r2SCAN+D3(BJ) predicts that arsenic substituting for oxygen (As_{O}) (site 2 of 2) in HgNaPO₄ [Cmcm, orthorhombic] (substituted fraction x = 1/16) has a total spin moment per cell of 1 μ_B and a maximum site-projected spin moment of 0.398 μ_B.
r2SCAN meta-GGA predicts that Al substituting for Pt in L12 MnPt3 [Pm-3m] (1 in 24) has a D(E) averaged from about 0.4 eV below to about 0.4 eV above E_F of 0.594 states/eV per atom, a spin polarisation of the electronic states near the Fermi level of 15.29 % and a maximum site-projected spin moment of 4.138 μ_B.
r2SCAN meta-GGA predicts that Co₅Cr₃ [Cmmm, orthorhombic] (remark: doubtful) has a magnetic moment per atom of 0.57 μB per atom.
r2SCAN+D3(BJ)-ATM+SOC predicts that Cu₂SrSi₂(100) surface [I4/mmm, tetragonal] (6.2 Å thick layer) (remark: doubtful: it includes the strain energy of another functional's geometry) has a surface energy of 1.37 J m⁻².
HISS predicts that silver substituting for zinc (Ag_{Zn}) (11-fold site) in Zn₆Pt₄La [P6̄m2, hexagonal] (substituted fraction x = 1/18) has a D(E) averaged from about 0.4 eV below to about 0.4 eV above E_F of 0.307 states/eV per atom.
optB86b-vdW gives LaMnRuP2 [I-4m2] a D(E) averaged from about 0.4 eV below to about 0.4 eV above E_F of 0.721 states/eV per atom.
DFT-LDA predicts that a neutral antimony vacancy defect (v_{Sb}) (site 1 of 4) in Al₂Ga₅Sb₇ [P1, triclinic] (simulation box of 28 atoms) has a calculated energy of the lowest unoccupied state relative to the highest occupied state of 0.000 eV.
r2SCAN meta-GGA predicts that Tc₂NaKCl₁₂ [R3̄m, rhombohedral] (remark: doubtful: the cell and its end members may not have kept one structure) has an energy of mixing ΔE_mix (reference states: KTcCl₆ and NaTcCl₆, both in space group R3̄m) of -5.843 meV atom⁻¹.
PET-OMat-S (machine-learned potential) predicts that zirconium at a substitutional site (Zr_{W}) in W (substituted fraction x = 1/32) has a substitution energy E_sub of 0.03 eV.
HSE06 hybrid DFT gives RhMnZr₂(110) surface [P4/mmm, tetragonal] (6.8 Å thick layer) a magnetic moment per atom of 0.49 μB per atom.
r2SCAN meta-GGA predicts that Se substituting for N in HfMoN [P4/nmm] (1 in 8) has a D(E) averaged from about 0.4 eV below to about 0.4 eV above E_F of 0.365 states/eV per atom.
DFT (PBEsol) predicts that FeV₂(101̄0) surface [P3̄m1, trigonal] (14.0 Å thick layer) has a D(E) averaged from about 0.2 eV below to about 0.2 eV above E_F of 0.902 states/eV per atom.